According to rev-vdW-DF2, MoF6 on the (110) surface of molybdenum precovered with 10.7 oxygen atoms per nm² (1.12 nm² cell) (remark: the layer rearranges into a higher form than its reference, and a lower one may exist; an adsorbed state may be short-lived; the layer has a lower arrangement that the search missed) has a shortest F-Mo distance (adsorbate F, surface Mo) of 2.16 angstrom and a r_max(Mo–F), adsorbate-internal bonds of 2.12 angstrom.